Compound  Functional  Remark  Surface reaction energy ΔE, each adsorbate in its own cell [eV]
the reaction RhCl(PF3)2* + Si* → Rh(PF3)2* + SiCl* on Rh(111)  r2SCAN+rVV10//rev-vdW-DF2  this method puts whole depositions too far uphill; the slab's lower magnetic state isn't used  0.02